DFT results

Formula	Space group	Functional	Remark	net spin moment [μ_B/atom]	expt.
ErOs	Pm3̄m, no. 221	r2SCAN meta-GGA	4f moments left out	0.0	-
chalcopyrite InLiSe₂	-	r2SCAN meta-GGA	-	0.0	-
GeHfNa₂O₅	P2₁2₁2₁, no. 19	r²SCAN+rVV10	-	0.0	-
LaZr₃₅	P6̄m2, no. 187	DFT (PBEsol)	-	0.0	-
Ge3AsTe6	P21/m	r²SCAN+D4	-	0.0	-
NbRu2	Immm	r2SCAN meta-GGA	-	0.0	-
NiSnYb	Pnma, no. 62	r2SCAN meta-GGA	-	0.0	saturation moment per atom = 0.283 μB (TiNiSi type, ordered moment)
BeLiO₄V	R3, no. 146	r2SCAN meta-GGA	-	0.0	-
Cu₅Sb₂	Ibam, no. 72	r2SCAN meta-GGA	-	0.0	-
F₄Ti	P1, no. 1	r²SCAN+U+rVV10	-	0.0	-
CdCu₂S₄Si	I4̄2m, no. 121	r2SCAN meta-GGA	-	0.0	-
KLiO₅SiTi	P4/nmm, no. 129	r2SCAN meta-GGA	-	0.0	-